| formula | symmetry | functional | result |
|---|---|---|---|
| Zr3Fe | Cmcm | PBE | ΔHf -0.1 eV per atom |
| UNi2Si2 | I4/mmm | r2SCAN | theoretical density 9.15 g cm⁻³; formation energy ΔEcp relative to the most competing phases -95 meV/atom; cohesion energy 5.52 eV per atom; electronic DOS g(EF) 0.56 per eV per atom |
| As2SeS | Pc | HSE06 with spin-orbit coupling | HSE06 direct–fundamental gap difference including SOC 0.05 eV; HSE06 band gap reduction due to spin-orbit coupling 0.06 eV |
| cesium protactinium fluoride (CsPaF6) | R-3 | r2SCAN | total magnetic moment per atom 0.0 μB/atom |